DFT (LDA) run on Au2 Hg1 S1 Se2 Si1 Te1 (Cm) (remark: doubtful: it includes the strain energy of another functional's geometry) finished: excess enthalpy over a mechanical mixture of Cm Au₂HgSiSSe₃ and Cm Au₂HgSiSTe₃ = 1.188 meV/atom